{"formula": "titanium nitride", "sg": "Fm-3m", "case": "kink in the [010]-oriented step on the (100) surface, unreconstructed, obtained from the kinked (13 -1 3) surface (d_kink = 6.3 Å, L_terrace = 9.1 Å), two-kink average", "xc": "LDA on rescaled PBEsol geometries", "remark": "the same calculation in r2SCAN+rVV10 missed its lab check", "kink formation energy [meV]": 614}